Compound & Space group & System & Method & Remark & Result \\
\hline
orthorhombic MgSiN$_{2}$ & Pna2$_{1}$, no. 33 & manganese at the magnesium position (Mn$_{\mathrm{Mg}}$), 1 out of 8 & DFT (LDA) & - & total spin magnetic moment of the cell 5 Bohr magnetons; largest local magnetic moment (spin contribution) 4.615 Bohr magnetons \\
Ca$_{3}$Pd$_{2}$Ag & P4/mmm, no. 123 & magnesium at the silver position (Mg$_{\mathrm{Ag}}$), 1 out of 4 & DFT (LDA) & - & average DOS within approximately ±0.4 eV of the Fermi level 0.417 states/eV per atom \\
CrP & I41md & (100) surface, 7.5 Å film & DFT (LDA) & - & average DOS within approximately ±0.2 eV of the Fermi level 0.835 states/eV per atom; spin polarization near E$_{F}$ 14.68 %; largest local magnetic moment (spin contribution) 2.867 Bohr magnetons \\
MnCo$_{4}$(101) slab & I4/m, no. 87 & 8.7 Å thick & hybrid DFT (HSE06) & - & total magnetic moment per atom 2.32 μB per atom \\
Hf$_{2}$WCr$_{3}$ & R$\bar{3}$m, no. 166 & neutral chromium antisite on the hafnium site (Cr$_{\mathrm{Hf}}$), calculated in a cell of 24 atoms & BEEF-vdW & doubtful: the run may have ended in a false, metastable or unconverged electronic or spin state & average DOS within approximately ±0.4 eV of the Fermi level 0.782 states/eV per atom; total spin magnetic moment of the cell 0.002 Bohr magnetons; largest local magnetic moment (spin contribution) 0.000 Bohr magnetons \\
LiMgCl2Br & P21/m & - & hybrid DFT (HSE06) & - & calculated band-gap energy 6.15 eV \\
CaHSBr & P63mc & - & DFT (r2SCAN) & - & formation energy -1.58 eV per atom \\
ZrNiSi & P4/nmm & Pt substituting for Ni, 1 in 8 & BLYP & - & average DOS within approximately ±0.4 eV of the Fermi level 0.616 states/eV per atom \\